Simulation summary

With r2SCAN+rVV10, we obtain for glassy Ga–Sn–Zn–O (15.4 at.% Ga, 13.4 at.% Sn, 10.7 at.% Zn and 60.6 at.% O) (remark: a learned potential made the glass) an average Ga Born effective charge Z* of 3.05 e, an average O Born effective charge Z* of -2.05 e, an average Sn Born effective charge Z* of 4.02 e and an average Zn Born effective charge Z* of 2.19 e. With r2SCAN+rVV10, we obtain for glassy Al–Si–O–N (23.6 at.% Al, 18.5 at.% Si, 29 at.% O and 29 at.% N) (remark: a learned potential made the glass) an average Al Born effective charge Z* of 2.78 e, an average N Born effective charge Z* of -2.30 e, an average O Born effective charge Z* of -1.97 e and an average Si Born effective charge Z* of 3.13 e. With r2SCAN+rVV10, we obtain for glassy Si–Al–Na–O (26.6 at.% Si, 5.5 at.% Al, 4.4 at.% Na and 63.6 at.% O) (remark: a learned potential made the glass; the cells have voids) an average Al Born effective charge Z* of 2.60 e, an average Na Born effective charge Z* of 1.10 e, an average O Born effective charge Z* of -1.60 e and an average Si Born effective charge Z* of 3.11 e. With r2SCAN+rVV10, we obtain for glassy InAsSbSe (atomic ratio In:As:Sb:Se = 9:29:10:52) (remark: a learned potential made the glass) an average As Born effective charge Z* of 1.11 e, an average In Born effective charge Z* of 3.19 e, an average Sb Born effective charge Z* of 2.89 e and an average Se Born effective charge Z* of -1.74 e. Calculations on amorphous Si75Zr25 oxynitride with 62% N with r2SCAN+rVV10 (remark: a learned potential made the glass) yield an average N Born effective charge Z* of -2.55 e, an average O Born effective charge Z* of -2.16 e, an average Si Born effective charge Z* of 3.37 e and an average Zr Born effective charge Z* of 4.58 e. Calculations on glassy Zr–Hf–La–O (19.8 at.% Zr, 9.2 at.% Hf, 5.1 at.% La and 65.8 at.% O) with r2SCAN+rVV10 (remark: a learned potential made the glass) yield an average Hf Born effective charge Z* of 4.99 e, an average La Born effective charge Z* of 4.33 e, an average O Born effective charge Z* of -2.58 e and an average Zr Born effective charge Z* of 5.11 e. With r2SCAN+rVV10, we obtain for glassy LiTaO3 (remark: a learned potential made the glass) an average Li Born effective charge Z* of 1.16 e, an average O Born effective charge Z* of -2.19 e and an average Ta Born effective charge Z* of 5.43 e. Calculations on glassy Si–Zr–O–N (38.2 at.% Si, 3.3 at.% Zr, 9.4 at.% O and 49.1 at.% N) with r2SCAN+rVV10 (remark: a learned potential made the glass) yield an average N Born effective charge Z* of -2.48 e, an average O Born effective charge Z* of -2.09 e, an average Si Born effective charge Z* of 3.30 e and an average Zr Born effective charge Z* of 4.43 e. Calculations on amorphous Si87Zr13 oxynitride with 57% N with r2SCAN+rVV10 (remark: a learned potential made the glass) yield an average N Born effective charge Z* of -2.40 e, an average O Born effective charge Z* of -2.04 e, an average Si Born effective charge Z* of 3.32 e and an average Zr Born effective charge Z* of 4.48 e. Calculations on glassy SiBN:H (15 at.% Si, 17 at.% B, 38 at.% N and 30 at.% H, ρ = 2.367 g/cm³) with r2SCAN+rVV10 (remark: a learned potential made the glass) yield an average B Born effective charge Z* of 1.92 e, an average H Born effective charge Z* of 0.07 e, an average N Born effective charge Z* of -2.09 e and an average Si Born effective charge Z* of 2.99 e. With r2SCAN+rVV10, we obtain for glassy AsSeS (atomic ratio As:Se:S = 13:56:31) (remark: a learned potential made the glass) an average As Born effective charge Z* of 1.64 e, an average S Born effective charge Z* of -0.44 e and an average Se Born effective charge Z* of -0.14 e. Calculations on glassy Si–Bi–O (21.7 at.% Si, 13.9 at.% Bi and 64.3 at.% O) with r2SCAN+rVV10 (remark: a learned potential made the glass) yield an average Bi Born effective charge Z* of 3.61 e, an average O Born effective charge Z* of -1.92 e and an average Si Born effective charge Z* of 3.39 e. Calculations on glassy BC:H (48 at.% B, 37 at.% C and 15 at.% H, ρ = 2.484 g/cm³) with r2SCAN+rVV10 (remark: a learned potential made the glass; the glass is under strong stress) yield an average B Born effective charge Z* of 0.78 e, an average C Born effective charge Z* of -1.02 e and an average H Born effective charge Z* of 0.02 e. Calculations on glassy In–Ga–Al–O (22.8 at.% In, 13.2 at.% Ga, 4 at.% Al and 60 at.% O) with r2SCAN+rVV10 (remark: a learned potential made the glass) yield an average Al Born effective charge Z* of 2.84 e, an average Ga Born effective charge Z* of 2.93 e, an average In Born effective charge Z* of 3.25 e and an average O Born effective charge Z* of -2.06 e. With r2SCAN+rVV10, we obtain for amorphous Sb54Se46 (remark: a learned potential made the glass) an average Sb Born effective charge Z* of 2.21 e and an average Se Born effective charge Z* of -2.60 e. With r2SCAN+rVV10, we obtain for amorphous Al90Si10 oxide (remark: a learned potential made the glass) an average Al Born effective charge Z* of 2.78 e, an average O Born effective charge Z* of -1.82 e and an average Si Born effective charge Z* of 3.17 e. With r2SCAN+rVV10, we obtain for glassy Al–Sr–K–O (28.2 at.% Al, 9.4 at.% Sr, 7.2 at.% K and 55.3 at.% O) (remark: a learned potential made the glass) an average Al Born effective charge Z* of 2.47 e, an average K Born effective charge Z* of 1.18 e, an average O Born effective charge Z* of -1.82 e and an average Sr Born effective charge Z* of 2.37 e. With r2SCAN+rVV10, we obtain for amorphous Si52Al35Y13 oxynitride with 15% N (remark: a learned potential made the glass) an average Al Born effective charge Z* of 2.78 e, an average N Born effective charge Z* of -2.15 e, an average O Born effective charge Z* of -1.85 e, an average Si Born effective charge Z* of 3.19 e and an average Y Born effective charge Z* of 3.62 e. With r2SCAN+rVV10, we obtain for glassy In–Ga–O (20.8 at.% In, 19.2 at.% Ga and 60 at.% O) (remark: a learned potential made the glass) an average Ga Born effective charge Z* of 2.98 e, an average In Born effective charge Z* of 3.26 e and an average O Born effective charge Z* of -2.08 e. With r2SCAN+rVV10, we obtain for glassy GeSeS (atomic ratio Ge:Se:S = 31:57:12) (remark: a learned potential made the glass) an average Ge Born effective charge Z* of 2.38 e, an average S Born effective charge Z* of -1.48 e and an average Se Born effective charge Z* of -0.98 e. With r2SCAN+rVV10, we obtain for glassy Si–Ca–O–N (23.8 at.% Si, 18.7 at.% Ca, 39.6 at.% O and 17.8 at.% N) (remark: a learned potential made the glass) an average Ca Born effective charge Z* of 2.39 e, an average N Born effective charge Z* of -2.25 e, an average O Born effective charge Z* of -1.94 e and an average Si Born effective charge Z* of 3.03 e. With r2SCAN+rVV10, we obtain for amorphous Hf70La30 oxynitride with 50% N (remark: a learned potential made the glass) an average Hf Born effective charge Z* of 4.61 e, an average La Born effective charge Z* of 4.24 e, an average N Born effective charge Z* of -3.33 e and an average O Born effective charge Z* of -2.76 e. Calculations on glassy Sn–Ga–In–O (14.5 at.% Sn, 13.7 at.% Ga, 8.9 at.% In and 62.9 at.% O) with r2SCAN+rVV10 (remark: a learned potential made the glass) yield an average Ga Born effective charge Z* of 3.08 e, an average In Born effective charge Z* of 3.33 e, an average O Born effective charge Z* of -2.08 e and an average Sn Born effective charge Z* of 4.03 e. With r2SCAN+rVV10, we obtain for glassy GeAsTeS (atomic ratio Ge:As:Te:S = 18:5:40:37) (remark: a learned potential made the glass; the alloy has partly unmixed) an average As Born effective charge Z* of 1.84 e, an average Ge Born effective charge Z* of 2.76 e, an average S Born effective charge Z* of -1.64 e and an average Te Born effective charge Z* of 0.05 e.